First-principles data

C5H2BrI2N in Pnma; r²SCAN+rVV10; n(C 2p) per atom summed over filled states: 2.6; centroid of the occupied C 2p PDOS (E_VBM = 0): -5.05 eV; n(H 1s) per atom summed over filled states: 0.7; centroid of the occupied H 1s PDOS (E_VBM = 0): -5.93 eV; n(N 2p) per atom summed over filled states: 3.4; centroid of the occupied N 2p PDOS (E_VBM = 0): -3.59 eV
DyNiSi2 in Cmcm; DFT-r2SCAN; ρ × λ (worst axis): 21.2 ×10⁻¹⁶ Ω m²
Mn2SnTi2 in Cmmm; DFT-r2SCAN; unscreened Drude ħω_p: 3.98 eV; smallest principal Drude plasma energy ħω_p: 3.06 eV; lowest plasmon energy: 14.96 eV; percentage of solar radiation absorbed by an opaque slab: 43 %; daylight transmittance of a 10 nm film: 24 %; width of the photon-energy range with hyperbolic dispersion: 0.00 eV
Ti2Ir3In2 in R-3m; DFT-r2SCAN; optical dielectric constant (real part, 633 nm): 13; Im(ε) at 633 nm: 17